| formula | symmetry | system | theory | remark | result |
|---|---|---|---|---|---|
| SrNiGe | Pnma | r2SCAN structure, axes b < a < c | r2SCAN+SOC + Boltzmann transport with a constant relaxation time | the same calculation in r2SCAN missed its lab check on Hall coefficients for a constant mean free path; so anisotropic that a polycrystal's value can lie far from the mean | ordinary weak-field Hall coefficient at 295 K (negative if electron-like) (field along a) 0.362 ×10⁻¹⁰ m³/C; ordinary weak-field Hall coefficient at 295 K (negative if electron-like) (field along b) -0.330 ×10⁻¹⁰ m³/C; ordinary weak-field Hall coefficient at 295 K (negative if electron-like) (field along c) -3.18 ×10⁻¹⁰ m³/C; ordinary weak-field Hall coefficient at 295 K (negative if electron-like) (averaged over directions) -1.05 ×10⁻¹⁰ m³/C |
| gas-phase reaction BiMe2(OH) → BiMe2 + OH | - | - | a collision-limit estimate on CCSD(T)//PBE0-D3(BJ) | not checked against measurements | log10 of an upper bound on the high-pressure rate constant in s⁻¹ (200 °C) -16.2; log10 of an upper bound on the high-pressure rate constant in s⁻¹ (300 °C) -10.3; log10 of an upper bound on the high-pressure rate constant in s⁻¹ (400 °C) -6.2 |
| InGaZnO4 (space group R3m) doped with 3.1×10²¹ cm⁻³ Si on 25% of the Zn sites | - | Ga and Zn ordered into separate layers, periodic impurities in the neutral charge state, lattice vectors from r2SCAN before doping, SOC off | TASK on r2SCAN geometries | not checked against measurements | shift of the conduction band edge on doping (aligned at the host's cores) -0.419 eV; spectral weight kept by the conduction band edge 95 %; share of the conduction band edge on Si 1.5 % |
| TiO2 with a rutile-type crystal structure | - | (100) film strained 25% of the way to the lattice of MoO2, space group Pnnm | r2SCAN+rVV10 | not checked against measurements | share of O in the valence band edge 0.95; share of Ti in the valence band edge 0.05; share of Ti in the conduction band edge 0.96 |